DFT results

Task: estimate the r²SCAN result for Ba3 Bi2 In9 (space group #71).
Answer: field gradient Vzz (Bi) -47.4 ×10²¹ V/m², field gradient's asymmetry (Bi) 0.58, quadrupole coupling size (Bi) 484 MHz and highest NQR line (Bi) 78.3 MHz

Task: estimate the r2SCAN+rVV10 result for Sb6 Sc1 Y5 (space group #12).
Answer: volume 28.8 Å³/atom

Task: estimate the r2SCAN+rVV10 result for PdAu2Sb6 (space group P-31m).
Answer: states at Fermi level with spin-orbit coupling 0.37 per eV per atom

Q: What does r²SCAN give for Al4 Ba1 Mg8 (space group #139)?
A: The unscreened plasma energy of free electrons is 4.86 eV, the least unscreened plasma energy over polarisations is 3.95 eV, the lowest plasmon is 11.55 eV, the plasmonic quality −ε1/ε2 at 633 nm is 0.95, the sunlight absorbed by an opaque piece is 23 % and the daylight through a 10 nm film is 17 %.